With r²SCAN+U+rVV10 shifted to the HSE06 gap, we obtain for InCrI6 in C2 a computed energy difference ΔE (absorption onset minus band gap) of 0.12 eV, a direct absorption edge (α = 10 μm⁻¹) of 2.34 eV, an absorption coefficient at 589 nm from direct transitions of 0.00 per μm and a theoretical maximum power conversion efficiency of a 0.5 μm thick solar cell from direct absorption of 17.5 %. Calculations on PuP2O6F2 in #12 with r²SCAN+rVV10 yield a net magnetization of 0.4 μB per atom. With r²SCAN, we obtain for La2Pd3GaSi4 in #115 a single-crystal elastic constant C11 of 189 GPa, a single-crystal elastic constant C12 of 70.1 GPa, a single-crystal elastic constant C13 of 97.3 GPa, a single-crystal elastic constant C33 of 173 GPa, a single-crystal elastic constant C44 of 57.6 GPa and a single-crystal elastic constant C66 of 41.6 GPa. Calculations on CsMnPuS3 in Cmcm with r²SCAN+rVV10 yield a band center ε_5f − E_VBM of occupied Pu states of -0.76 eV, a 3p-projected electron count per S site in the occupied bands of 4.8 and a band center ε_3p − E_VBM of occupied S states of -3.04 eV.